Q: What does r2SCAN+rVV10 give for a gain peak (mostly the C-H stretch of CH bonded to two C and Hf) in the infrared difference spectrum (after less before, reacting groups only, field normal to the surface, 20 cm-1 line width) of the step O-H* + Hf(MeCp)2Me(OMe) → O-Hf(MeCp)2Me* + MeOH on α-cristobalite SiO2(101) with 4.9 single silanols per nm² (1.6 nm² cell) (remark: not checked against measurements; the product may have lower forms)?
A: The infrared intensity gained (per cell, as that of one line of the same height) is 4.1 km/mol.

Q: What does DD-PBE0 on HSE06 geometries give for La on the Hf site complexed with Nb on the Hf site (La_Hf–Nb_Hf) in baddeleyite-type hafnium oxide (charge -1, spin 1/2, about C1 symmetry, nucleus: Hf with 7 O at 2.04 to 2.25 Å, 3.51 Å from the atom with the most spin) (remark: hardly checked against measurements for such a metal; the isotropic part lacks core polarization)?
A: The isotropic ¹⁷⁷Hf hyperfine coupling a is 6.39 MHz and the axial ¹⁷⁷Hf hyperfine coupling b (A∥ = a + 2b) is 0.26 MHz.

Q: What does transition-state theory on r2SCAN+rVV10 give for the reaction Si-O + HBr → Si-Br + H-O of one molecule with one Si-O bond in amorphous phase of Hf2Si2O5N2 (at one 1.6 Å bond picked for a low transition state and for a low product, with the attacked Si bonded to 3 O and 1 N, and the leaving O to 1 Si and 1 Hf at an angle of 137° to the bond) (remark: not checked against measurements; a learned potential made the glass; other bonds change too; the highest of 2 saddles; includes the molecule's move from another atom, where it may react more easily; rough, as the saddle's unstable mode wasn't resolved; the attacked bond doesn't fully break; no tunnelling or back reaction)?
A: The log10 of the prefactor in s⁻¹ (including the zero-point term, 25 °C) is 11.6, the log10 of the prefactor in s⁻¹ (including the zero-point term, 400 °C) is 12.0 and the log10 of the prefactor in s⁻¹ (including the zero-point term, 900 °C) is 12.0.

Q: What does r2SCAN+rVV10 give for Sr/Nb co-substituted Pca2₁ HfO2 (Sr on 3.12% of cation sites, Nb on 6.25% of cation sites) (stress-free, one quasi-random Hf29Nb2SrO64 cell)?
A: The mean static permittivity (at fixed strain) is 22.4, the static permittivity along the long axis a (at fixed strain) is 20.0, the static permittivity along b (at fixed strain) is 24.6 and the static permittivity along the polar axis c (at fixed strain) is 22.5.

Q: What does r2SCAN with half a core hole give for an O atom (neighbours Ga at 1.90 Å (which has 5 O), In at 2.04 Å (6 O), In at 2.07 Å (5 O); 3.62 Å from the defect) at an O vacancy (charge 0; the missing O was bonded to 1 In and 2 Ga; nearest metals Ga at 1.4 Å, Ga at 2.0 Å, In at 2.1 Å, Ga at 3.4 Å and Ga at 3.4 Å) in amorphous indium gallium oxide with an atomic In:Ga ratio of 1:2 (1 eV broadening, energy scale calibrated to ZnO's measured peak) (remark: not checked against measurements; a learned potential made the glass)?
A: The peak cross-section of the O K-edge absorption (1st of 2 peaks) is 0.72 Mb and the peak cross-section of the O K-edge absorption (2nd of 2 peaks) is 1.21 Mb.

Task: estimate the rev-vdW-DF2 on r2SCAN+rVV10 geometries result for the reaction Ti-O + H2 → Ti-H + H-O of one molecule with one Ti-O bond in amorphous phase of SrTiO3 (at one 1.99 Å bond picked as typical, with the attacked Ti bonded to 5 O, and the leaving O to 2 Ti and 2 Sr at angles of 86°, 97° and 101° to the bond) (remark: the same calculation in r2SCAN+rVV10 missed its lab check on reaction energies; a learned potential made the glass; other bonds change too; the search is unsure in glasses with a metal; reducing the cations instead may be far more favourable).
Answer: reaction energy (from the free gas and the empty glass, negative if favourable) 1.31 eV

Task: estimate the r2SCAN+rVV10//rev-vdW-DF2 result for Ir(CH2CHCH2)3 adsorbed on Ir(111) precovered with 5.0 CH3C per nm² (1.61 nm² cell) (remark: the same calculation in rev-vdW-DF2 missed its lab check on clean surfaces).
Answer: adsorption energy (negative if bound) -0.99 eV

Task: estimate the rev-vdW-DF2 result for the reaction 5 Sc(MeCp)3(g) + 9/2 SiCl4(g) → Sc5Si3(s) + 15 cyclo[C(CH2)CHCHCHCH](g) + 3/2 SiCl2(g) + 15 HCl(g) (remark: this method missed its lab check, putting depositions too far uphill).
Answer: electronic reaction energy 43.52 eV, reaction free energy with each gas at 1 bar (200 °C) 24.87 eV, reaction free energy with each gas at 1 bar (300 °C) 21.52 eV and reaction free energy with each gas at 1 bar (400 °C) 18.18 eV

Q: What does HSE06 on r2SCAN geometries give for a Ga atom (bonded to 5 O; 3.84 Å from the defect) at an O vacancy holding one H (charge -1; as H on metal; the missing O was bonded to 2 Ga and 1 Zn; nearest metals Ga at 1.4 Å, Ga at 1.8 Å, Zn at 2.8 Å, Ga at 3.2 Å and Ga at 3.3 Å) in amorphous gallium zinc oxide with an atomic Ga:Zn ratio of 5:1 (remark: such values missed their lab check; a learned potential made the glass; metals trap two of the electrons)?
A: The quadrupole coupling C_Q of ⁷¹Ga is -11.1 MHz.

Task: estimate the optB88-vdW//rev-vdW-DF2 result for the fragmentation of Si(CH3)3(OC(CH3)(CHC(CH3)(O))) adsorbed on Pt(111) into the surface species Si(CH3)3 and 2,4-pentanedionate (acac: acetylacetonate) (remark: not checked against measurements).
Answer: reaction energy (each species adsorbed separately) 0.10 eV

Q: What does r2SCAN on HSE06 geometries give for Tc substituting for Ga in monoclinic Ga2O3 (charge +3, spin 1/2, on the Ga site with 4 O at a mean 1.84 Å, about Cs symmetry, nucleus: Ga with 4 O at 1.81 to 1.97 Å, 3.16 Å from the atom with the most spin, mean of 2 alike) (remark: the isotropic part lacks core polarization; in a test radical the isotropic part was over 25% off the all-electron value)?
A: The isotropic ⁶⁹Ga hyperfine coupling a is 42.9 MHz and the axial ⁶⁹Ga hyperfine coupling b (A∥ = a + 2b) is 4.59 MHz.

Task: estimate the r2SCAN+rVV10//rev-vdW-DF2 result for the reaction Ru(chd)(CO)3* + O* → Ru(CO)3* + cyclo[CH(O)CH2CH2CHCHCH]* on Ru(10-15) (chd: 1,3-cyclohexadiene) (remark: the same calculation in rev-vdW-DF2 missed its lab check; the barrier may be far too high, as the path may not begin at the reactant's lowest pose; only an estimate, as no saddle converged).
Answer: activation barrier from the separately adsorbed reactants 3.17 eV